Simulation summary

a-H₄₈B₁₈N₁₈Si₁₆ (density 2.170 g/cm³) by r²SCAN with HSE06's shift (remark: a learned potential made the glass; this method failed a lab check: refractive index) → refractive index (633 nm) 2.321
a-C₄₅B₂₀Si₂₀N₁₅ (density 2.854 g/cm³) by r²SCAN with HSE06's shift (remark: a learned potential made the glass; this method failed a lab check: refractive index) → refractive index (633 nm) 2.687
a-Si₄₀N₃₅H₂₅ (density 2.355 g/cm³) by r²SCAN with HSE06's shift (remark: a learned potential made the glass; this method failed a lab check: refractive index) → refractive index (633 nm) 2.206
amorphous 66.7ZnO–17.3Ga₂O₃–16Al₂O₃ (mol%) by r²SCAN with HSE06's shift (remark: a learned potential made the glass) → refractive index (633 nm) 1.868